At the r2SCAN+rVV10 level, the etch step (*O)2SiF2 + CH3F(g) → (*O)SiF3 + *OCH3 (CH3F breaking the Si-O back bond; once the site has reacted with 1 HF) on amorphous SiO2 with 4.1 F per nm² (at the Si that starts bonded to F at 1.56, F at 1.57, O at 1.60 and O at 1.60 Å, whose 1.60 Å bond breaks, 1.45 nm² cell) (remark: one edge is a state of the slab's back; one patch of a glass that a learned potential made; one site of one small amorphous model; the surface is metastable, as it has a lower form) shows a slab HOMO energy vs. vacuum before the reaction step of -8.84 eV and a vacuum-aligned LUMO level of the starting slab of -2.33 eV.

According to r2SCAN+rVV10, the etch step (*N)ZrF3 + HF(g) + H2O(g) → *NH + H2O(g) + ZrF4(g) (HF breaking the last Zr-N back bond, with H2O as the proton's relay; once the site has reacted with 2 HF; Zr in place of the reacting Si atom; the site also has a dative bond to *NH2) on β-Si$_3$N$_4$(0001) with surface group densities of 6.0 nm⁻² for NH$_2$ and 6.0 nm⁻² for NH (simulation cell of 1.50 nm²) has a slab HOMO energy vs. vacuum before the reaction step of -5.08 eV, a vacuum-aligned LUMO level of the starting slab of -1.19 eV, a highest occupied energy level of the slab relative to vacuum after the reaction step and removal of any gaseous product of -4.28 eV and a slab LUMO energy vs. vacuum after reaction, with any gas-phase product removed of -0.55 eV.